Q: What does r2SCAN+rVV10 give for the reaction O(surface) + 1/2 S2(g) → S(surface) + 1/2 O2(g) on initially bare MgO(100) with 0.7 × 10¹⁴ O cm⁻² replaced by S (1.41 nm² cell) (remark: not checked against measurements)?
A: The mean reaction energy between zero coverage and this coverage is 1.82 eV.

Q: What does rev-vdW-DF2//r2SCAN+rVV10 give for the reaction 1/2 Cl2(g) → Cl(surface) on tantalum (110) surface, bare before adsorption, with 19.6 × 10¹⁴ Cl atoms/cm² adsorbed (0.92 nm² cell) (remark: r2SCAN+rVV10 missed its lab check; a rebuilt layer, which a real surface needn't reach)?
A: The mean reaction energy between zero coverage and this coverage is -2.10 eV and the mean ΔE_rxn from 13.0 nm⁻² up to this coverage is -1.09 eV.

Q: What does HSE06//r2SCAN+rVV10 give for the reaction O(surface) + 1/2 S2(g) → S(surface) + 1/2 O2(g) on initially bare α-Al2O3(0001), after replacing 2.9 O per nm² by S (1.37 nm² cell) (remark: not checked against measurements; a rebuilt layer, which a real surface needn't reach)?
A: The mean reaction energy between zero coverage and this coverage is 2.20 eV.

Task: estimate the rev-vdW-DF2//r2SCAN+rVV10 result for the reaction H2S(g) → S(surface) + H2(g) on copper (100) surface, bare before adsorption, with 3.9 × 10¹⁴ S atoms/cm² adsorbed (1.01 nm² cell) (remark: r2SCAN+rVV10 missed its lab check).
Answer: mean reaction energy between zero coverage and this coverage -1.77 eV

Task: estimate the rev-vdW-DF2//r2SCAN+rVV10 result for the reaction O(g) → O(surface) on silver (100) surface, bare before adsorption, with 9.0 × 10¹⁴ O atoms/cm² adsorbed (1.33 nm² cell) (remark: r2SCAN+rVV10 missed its lab check; a rebuilt layer, which a real surface needn't reach).
Answer: mean reaction energy between zero coverage and this coverage -3.67 eV

Task: estimate the (RPA+rSE)@PBEsol//r2SCAN+rVV10 result for the reaction NH2(surface) + HBr(g) → Br(surface) + NH3(g) on AlN(10-10) terminated by one NH2 per top Al and one H per top N, after NH2→Br substitution of 6.5 per nm² (0.93 nm² cell) (remark: not checked against measurements).
Answer: mean reaction energy between zero coverage and this coverage -0.63 eV

Task: estimate the r2SCAN+rVV10 result for the reaction Br(g) → Br(surface) on iridium (100) surface, bare before adsorption, with 0.9 × 10¹⁴ Br atoms/cm² adsorbed (1.18 nm² cell) (remark: this method missed its lab check).
Answer: mean reaction energy between zero coverage and this coverage -3.52 eV

Q: What does rev-vdW-DF2//r2SCAN+rVV10 give for the reaction S(g) → S(surface) on initially bare Mo(211), after adsorbing 8.3 S per nm² (0.97 nm² cell) (remark: r2SCAN+rVV10 missed its lab check; a rebuilt layer, which a real surface needn't reach; r2SCAN+rVV10's magnetism here may be an artefact)?
A: The mean reaction energy between zero coverage and this coverage is -5.80 eV.